Calculated properties

tetragonal Ga5W2 [No. 127], non-spin-polarized by r2SCAN meta-GGA -> calculated band gap 0.00 eV